Simulation summary

| crystal | system | method | remark | IR intensity per cell with the field normal to the surface [km/mol] |
|---|---|---|---|---|
| amorphous SiO2 slab bearing 4.1 OH per square nanometer of surface | band of the bend of CH bonded to two C (the 4th highest in wavenumber of 6 such; 2 modes per cell) at the reacting site after the step O-H* + SiPh(OMe)3 → O-SiPh(OMe)2* + MeOH, in-plane cell area of 1.5 nm² | r2SCAN+rVV10 | not checked against measurements; one small patch, and a learned potential made the glass; the product may have lower forms | 11 |
| Si(100)-(2×1):H,NH2 (one of each per dimer, NH2 at the same end of every dimer in a row) | band of the N-H stretch of weakly hydrogen-bonded NH bonded to Mo and Si (one mode per cell) at the reacting site after the step N-H* + MoO2Cl2 → N-MoO2Cl* + HCl, in-plane cell area of 1.2 nm² | rev-vdW-DF2 | not checked against measurements; the product may have lower forms | 8.7 |
| β-Si3N4(0001) surface terminated with 6.0 NH2 and 6.0 NH per nm² | band of the skeletal bend at N bonded to two C and Si (mixed with the skeletal bend at Si bonded to C and three N; one mode per cell) at the reacting site after the step N-H* + SiMe2(NMe2)2 → N-SiMe(NMe2)2* + CH4, in-plane cell area of 1.5 nm² | r2SCAN+rVV10 | not checked against measurements; the product may have lower forms | 2.6 |